Compound	Space group	Case	Theory	Result
hcp copper	-	(0001) surface plane, 10.6 Å thick film	revPBE	average DOS within approximately ±0.2 eV of the Fermi level 0.342 states/eV per atom
TaTiGe₂Si₂	C2	(100) surface plane, 8.5 Å thick film	PBE	average DOS within approximately ±0.2 eV of the Fermi level 0.617 states/eV per atom
NaTl-type LiZn	Fd-3m	-	LDA	average DOS within approximately ±0.2 eV of the Fermi level 0.319 states/eV per atom; average v_F 9.821 10⁵ m/s
CeAl3	-	(111) film, about 10 Å thick	r²SCAN	average DOS within approximately ±0.2 eV of the Fermi level 1.364 states/eV per atom